| Compound | Symmetry | System | measured | Functional | Remark | Result |
|---|---|---|---|---|---|---|
| pentaniobium trisilicide | #69 | Pb_Nb (4-fold site), substitution level 1/20 | - | r²SCAN | - | unit cell dimension a 9.352 Å; b-axis length 9.356 Å; c lattice constant 11.90 Å; average bond length at the dopant site (4 nearest neighbors) 2.677 Å; ΔV/V (per-atom volumes) 1.032 % |
| GeSiC | #164 | neutral Si_Ge, 24-atom supercell | - | GGA-PBEsol | - | D(E) averaged from about 0.4 eV below to about 0.4 eV above EF 0.141 states/eV per atom |
| NbRuFePt | #47 | neutral Nb_Ru, 32-atom cell, μi = μi(pure element) | - | r²SCAN | - | defect formation energy 0.85 eV |
| TiTa2W2Mo4(100) | #12 | thickness t = 12.8 Å | - | GGA-PBEsol | - | D(E) averaged from about 0.2 eV below to about 0.2 eV above EF 0.767 states/eV per atom |
| SrMoF6 | P312 | neutral F interstitial, 24-atom cell | - | r2SCAN+D3(BJ)-ATM | - | total magnetic moment per cell 5 μ_B; largest local spin magnetic moment μ_spin 1.153 μ_B |
| AgIn2 | #225 | neutral In_Ag, 24-atom supercell | - | r2SCAN+SOC | doubtful | D(E) averaged from about 0.4 eV below to about 0.4 eV above EF 0.369 states/eV per atom |
| RuIrPd | #156 | neutral V_Pd (site 1 of 2), 54-atom supercell | - | GGA-PBEsol | - | D(E) averaged from about 0.4 eV below to about 0.4 eV above EF 1.044 states/eV per atom |
| orthorhombic GeS | Pnma | - | band gap = 1.65 eV | DFT-LDA | - | theoretical energy gap 1.00 eV |
| Hf2TaIr5 | Pbam | - | - | HSE | - | theoretical energy gap 0.00 eV |
| Sr2PdAuIn4 | Amm2 | Pt substituting for Pd, 1 in 4 | - | r²SCAN | - | D(E) averaged from about 0.4 eV below to about 0.4 eV above EF 0.384 states/eV per atom |
| Hg2Zn3Se3STe | #6 | - | - | OFR2 | doubtful: it includes the strain energy of another functional's geometry | E_form -0.46 eV per atom |
| Ni5Zn2As(100) | #139 | thickness t = 9.0 Å | - | HSE12s | doubtful: it includes the strain energy of another functional's geometry | surface energy per unit area 1.55 J/m2 |
| B2 ruthenium monoaluminide | #221 | In_Ru, substitution level 1/16 | - | mBEEF | - | substitution energy 1.00 eV |
| MgCo3Al2 | P4/mmm | (110) surface, 8.1 Å film | - | GGA-PBEsol | - | surface energy per unit area 2.23 J/m2 |
| NbPtAu(001) | #63 | thickness t = 6.9 Å | - | r²SCAN | - | mean nearest-neighbour distance 2.771 Å; slab thickness d between the centres of the outermost atoms 5.261 Å; minimum atomic pair distance r_min 2.731 Å |
| skutterudite rhodium triphosphide | - | neutral P_Rh, supercell of 32 atoms, under rhodium-rich conditions | - | r2SCAN+SOC | doubtful: it includes the strain energy of another functional's geometry | defect formation energy 5.07 eV |